Calculations on the band of the in-plane vibration of H bonded to three Mo (mixed with the up-and-down vibration of H bonded to three Mo; 2 modes per cell) at the reacting site after the step NH3 → NH2* + H* (NH3 dissociates at a bond to H) on Mo(110) (clean) (1.1 nm² cell) with rev-vdW-DF2 (remark: not checked against measurements; the product may have lower forms) yield an infrared intensity per cell for polarization perpendicular to the surface of 0.4 km/mol.
With r²SCAN+rVV10, we obtain for the band of the bend of OH bonded to Ga and Si (one mode per cell) at the reacting site after the step Ga-O-H* + HfCl4 → Ga-O-HfCl3* + HCl (earlier: GaMe3 binds at O-H and loses Me as CH4, then H2O replaces the grafted group's Me with OH, releasing CH4 (twice)) on SiO<sub>2</sub>(101) (α-cristobalite, 4.9 single silanols/nm²) (1.6 nm² cell) (remark: not checked against measurements; the product may have lower forms) an infrared intensity per cell for polarization perpendicular to the surface of 21 km/mol.
Calculations on the band of the bend of SiH bonded to Ge and two Si (mixed with the bend of SiH bonded to three Si; 2 modes per cell) at the reacting site after the step SiHCl3(g) → SiHCl2* + Cl* (at two bonded surface atoms (bare Ge and bare Ge)) on otherwise H-covered Si(110) (1.3 nm² cell) with GGA-PBEsol (remark: not checked against measurements; the product may have lower forms) yield an infrared intensity per cell for polarization perpendicular to the surface of 1.6 km/mol.
Calculations on the band of the umbrella of CH3 bonded to Pt (the higher in wavenumber of 2 such; one mode per cell) at the reacting site after the step Pt(MeCp)Me3 → C9H15Pt* + H* (Pt(MeCp)Me3 dissociates at a C-H bond of the ring's methyl) on Ir(111) with fcc-site O at one-quarter-monolayer coverage in a (2×2) arrangement (1.0 nm² cell) with r²SCAN+rVV10 (remark: not checked against measurements; the product may have lower forms) yield an infrared intensity per cell for polarization perpendicular to the surface of 33 km/mol.
With r²SCAN+rVV10, we obtain for the band of the Mo-O stretch of O bonded to three La and Mo (mixed with the symmetric La-O stretch of O bonded to three La and Mo; one mode per cell) at the reacting site after the step O-H* + MoO2Cl2 → O-MoO2Cl* + HCl on hydroxyl-terminated hexagonal La<sub>2</sub>O<sub>3</sub>(0001) with a surface OH density of 10.0 nm⁻² (1.2 nm² cell) (remark: not checked against measurements; one of several forms of this termination; the product may have lower forms) an infrared intensity per cell for polarization perpendicular to the surface of 87 km/mol.
With GGA-PBEsol, we obtain for the band of the rock of CH3 bonded to C (mixed with the rock of CH3 bonded to N; C-C stretch of CH3 bonded to C; the higher in wavenumber of 2 such; 4 modes per cell) at the reacting site after the step O-H* + Hf(NEtMe)4 → O-Hf(NEtMe)3* + HNEtMe on OH/H-terminated Ge(100)-(2×1) (one of each per dimer, all OH on the same side of the dimer row) (1.3 nm² cell) (remark: not checked against measurements; the product may have lower forms; rough, from few k-points) an I<sub>IR</sub> per cell (in-plane, x + y) of 29 km/mol.
Calculations on the band of the rock of CH3 bonded to C (mixed with the twist of CH2 bonded to Al and C; wag of CH2 bonded to Al and C; the lower in wavenumber of 2 such; 4 modes per cell) at the reacting site after the step O-H* + AlEt3 → O-AlEt2* + C2H6 on (-111) facet of monoclinic HfO<sub>2</sub> hydroxylated to 2.3 terminal and 2.3 bridging OH sites per nm² (1.3 nm² cell) with r²SCAN+rVV10 (remark: not checked against measurements; the product may have lower forms) yield an infrared intensity per cell for polarization perpendicular to the surface of 13 km/mol.
With GGA-PBEsol, we obtain for the band of the bend of OH bonded to Ga and In (the higher in wavenumber of 2 such; one mode per cell) at the reacting site before the step O-GaMe2* + H2O → O-GaMe(OH)* + CH4 (earlier: GaMe3 binds at O-H and loses Me as CH4) on amorphous InGaZnO4 with 6.9 OH per nm² (1.2 nm² cell) (remark: not checked against measurements; one small patch, and a learned potential made the glass; noisy force constants; rough, from few k-points) an I<sub>IR</sub> per cell (in-plane, x + y) of 110 km/mol.
Calculations on the band of the antisymmetric C-H stretch of CH3 bonded to Al (2 modes per cell) at the reacting site after the step AlMe3 → AlMe2* + Me* on Rh(111) (clean) (1.0 nm² cell) with GGA-PBEsol (remark: not checked against measurements; the product may have lower forms) yield an infrared intensity per cell for polarization perpendicular to the surface of 0.2 km/mol.
With rev-vdW-DF2, we obtain for the band of the bend of OH bonded to two Zr (mixed with the antisymmetric Zr-O stretch of OH bonded to two Zr; the 4th highest in wavenumber of 4 such; one mode per cell) at the reacting site after the step O-H* + HfCl4 → O-HfCl3* + HCl on OH-terminated monoclinic ZrO<sub>2</sub>(001) (7.5 bridging OH nm⁻²) (1.1 nm² cell) (remark: not checked against measurements; the product may have lower forms; less sure, as it couples to atoms that were held) an infrared intensity per cell for polarization perpendicular to the surface of 2.4 km/mol.
With GGA-PBEsol, we obtain for the band of the O-H stretch of hydrogen-bonded OH bonded to two Al and Zn (the higher in wavenumber of 2 such; one mode per cell) at the reacting site after the step O-SiMe3* + ZnEt2 → O-ZnEt* + SiMe3Et (earlier: SiMe3(NMe2) binds at O-H and loses NMe2 as HNMe2) on hydroxylated α-Al2O3(0001), with 15.3 bridging OH per nm² (1.4 nm² cell) (remark: not checked against measurements; another conformer than in r2SCAN+rVV10; the product may have lower forms) an infrared intensity per cell for polarization perpendicular to the surface of 1.3 km/mol.
Calculations on the band of the rock of CH2 bonded to C and N (mixed with the rock of CH3 bonded to C; the lower in wavenumber of 2 such; one mode per cell) at the reacting site after the step N-Hf(NH2)(NEtMe)2* + NH3 → N-Hf(NH2)2(NEtMe)* + HNEtMe (earlier: Hf(NEtMe)4 binds at N-H and loses NEtMe as HNEtMe, then NH3 replaces the grafted group's NEtMe with NH2, releasing HNEtMe) on β-Si<sub>3</sub>N<sub>4</sub>(0001) covered with NH<sub>2</sub> (6.0 nm⁻²) and NH (6.0 nm⁻²) (1.5 nm² cell) with r²SCAN+rVV10 (remark: not checked against measurements; the product may have lower forms) yield an infrared intensity per cell for polarization perpendicular to the surface of 1.4 km/mol.
Calculations on the band of the skeletal bend at N bonded to Al, two C and Hf (mixed with the rock of CH3 bonded to N; the higher in wavenumber of 2 such; one mode per cell) at the reacting site after the step Hf(NMe2)4 → Hf(NMe2)3* + NMe2* on Al(111) (clean) (1.1 nm² cell) with r²SCAN+rVV10 (remark: not checked against measurements; the product may have lower forms) yield an infrared intensity per cell for polarization perpendicular to the surface of 0.5 km/mol.
With rev-vdW-DF2, we obtain for the band of the umbrella of CH3 bonded to N (mixed with the antisymmetric deformation of CH3 bonded to N; 8 modes per cell) at the reacting site after the step Ti(NMe2)4 → Ti(NMe2)3* + NMe2* on ruthenium(0001) carrying a quarter monolayer of oxygen in hcp hollows, (2×2) (1.0 nm² cell) (remark: not checked against measurements; the product may have lower forms) an infrared intensity per cell for polarization perpendicular to the surface of 1.3 km/mol.